Calculated properties

Calculations on Si3Ge (P-4m2) with Sb on 4.17% of the Si sites (1.5×10²¹ cm⁻³) (ordered alloy, periodic array of neutral dopants, site beside 2 Si and 2 Ge, at the undoped r2SCAN lattice, site symmetry mm2) with DFT (r2SCAN) (remark: the same calculation in HSE06 missed its lab check; another form is close in energy, and other methods may prefer it) yield a change from spin-orbit coupling in the optical effective mass (undoped host with as many electrons in rigid bands) of 0.0 %.
Calculations on Si3Ge in the P-4m2 structure with 6.25% substitution of Ge by Te (7.5×10²⁰ cm⁻³) (ordered alloy, periodically repeated neutral dopants, lattice constants fixed at the undoped r2SCAN values) with DFT (r2SCAN) (remark: the same calculation in HSE06 missed its lab check) yield a change from spin-orbit coupling in the optical effective mass (undoped host with as many electrons in rigid bands) of 0.0 %.
Calculations on Si3Ge:Ga (P-4m2, 12.5% of Ge sites, [Ga] = 1.5×10²¹ cm⁻³) (ordered alloy, periodically repeated neutral dopants, lattice constants fixed at the undoped r2SCAN values) with DFT (r2SCAN) (remark: the same calculation in HSE06 missed its lab check) yield a change from spin-orbit coupling in the optical effective mass (undoped host with as many holes in rigid bands) of 2 %.
With DFT (r2SCAN), we obtain for Si3Ge in the P-4m2 structure with 1.04% substitution of Si by Al (3.8×10²⁰ cm⁻³) (ordered alloy, periodic array of neutral dopants, site beside 2 Si and 2 Ge, at the undoped r2SCAN lattice, site symmetry mm2) (remark: the same calculation in HSE06 missed its lab check; another form is close in energy, and other methods may prefer it) a change from spin-orbit coupling in the optical effective mass (undoped host with as many holes in rigid bands) of 8 %.
With DFT (r2SCAN), we obtain for InAs (F-43m) with Si on 6.25% of the In sites (1.1×10²¹ cm⁻³) (periodic array of neutral dopants, at the undoped r2SCAN+rVV10 lattice) (remark: the same calculation in HSE06 missed its lab check) a change from spin-orbit coupling in the optical effective mass (undoped host with as many electrons in rigid bands) of 0.0 %.
With DFT (r2SCAN), we obtain for C2/m β-Ga2O3 with 2.78% Cl-for-O substitution (1.6×10²¹ dopants per cm³) (periodic array of neutral dopants, site beside 3 Ga (1 of them tetrahedral), at the undoped r2SCAN lattice, site symmetry m) (remark: the same calculation in HSE06 missed its lab check) a change from spin-orbit coupling in the optical effective mass (undoped host with as many electrons in rigid bands) of 0.0 %.
Calculations on Sb-doped SiGe (F-43m, 2.2×10²⁰ cm⁻³, 0.926% of Si sites substituted) (ordered alloy, periodically repeated neutral dopants, lattice constants fixed at the undoped r2SCAN values) with DFT (r2SCAN) (remark: the same calculation in HSE06 missed its lab check) yield a change from spin-orbit coupling in the optical effective mass (undoped host with as many electrons in rigid bands) of -1 %.
With DFT (r2SCAN), we obtain for Si (Fd-3m) doped with 1.85 at.% substitutional B (9.2×10²⁰ cm⁻³) (neutral dopants in a periodic supercell, undoped r2SCAN lattice parameters) (remark: the same calculation in HSE06 missed its lab check) a change from spin-orbit coupling in the optical effective mass (undoped host with as many holes in rigid bands) of 1 %.
With DFT (r2SCAN), we obtain for Ge (Fd-3m) with Al on 1.85% of the Ge sites (8.1×10²⁰ cm⁻³) (periodic array of neutral dopants, at the undoped r2SCAN lattice, conduction band edge taken at L) (remark: the same calculation in HSE06 missed its lab check) a change from spin-orbit coupling in the optical effective mass (undoped host with as many holes in rigid bands) of 13 %.
Calculations on La-doped ZnO (P63mc, 6.25% of Zn sites substituted, 2.6×10²¹ cm⁻³) (neutral dopants in a periodic supercell, undoped r2SCAN lattice parameters) with DFT (r2SCAN) (remark: the same calculation in HSE06 missed its lab check) yield a change from spin-orbit coupling in the optical effective mass (undoped host with as many electrons in rigid bands) of 0.0 %.
Calculations on 2H-MoS2:As (P63/mmc, [As] = 3.7×10²⁰ cm⁻³, 1% of S sites) (bulk layered material, neutral dopants in a periodic supercell, r2SCAN+rVV10 lattice constants of the pristine host) with r2SCAN on r2SCAN+rVV10 geometries (remark: the same calculation in HSE06 missed its lab check) yield a change from spin-orbit coupling in the optical effective mass (undoped host with as many holes in rigid bands) of 0.0 %.
Calculations on Be-substituted GaN (P63mc, Ga-site dopant fraction 2.08%, dopant density 9.2×10²⁰ cm⁻³) (neutral dopants in a periodic supercell, undoped r2SCAN lattice parameters) with DFT (r2SCAN) (remark: the same calculation in HSE06 missed its lab check) yield a change from spin-orbit coupling in the optical effective mass (undoped host with as many holes in rigid bands) of 0.0 %.
Calculations on Si3Ge (P-4m2) with In on 1.56% of the Ge sites (1.9×10²⁰ cm⁻³) (ordered alloy, periodic array of neutral dopants, at the undoped r2SCAN lattice) with DFT (r2SCAN) (remark: the same calculation in HSE06 missed its lab check) yield a change from spin-orbit coupling in the optical effective mass (undoped host with as many holes in rigid bands) of 13 %.
With DFT (r2SCAN), we obtain for ZnO (P63mc) with In on 2.08% of the Zn sites (8.8×10²⁰ cm⁻³) (periodic array of neutral dopants, at the undoped r2SCAN lattice) (remark: the same calculation in HSE06 missed its lab check) a change from spin-orbit coupling in the optical effective mass (undoped host with as many electrons in rigid bands) of 0.0 %.
With DFT (r2SCAN), we obtain for Be-doped GaAs (F-43m, 6.9×10²⁰ cm⁻³, 3.12% of Ga sites substituted) (neutral dopants in a periodic supercell, undoped r2SCAN lattice parameters) (remark: the same calculation in HSE06 missed its lab check) a change from spin-orbit coupling in the optical effective mass (undoped host with as many holes in rigid bands) of 23 %.